When Co1 Fe3 [P4/mmm] is calculated with DFT-LDA, the density of states within about 0.2 eV of the Fermi level is 0.732 states/eV per atom, the mean Fermi velocity is 3.207 10⁵ m/s, the spin polarisation near the Fermi level is 13.88 % and the largest spin moment on one atom is 2.466 μB.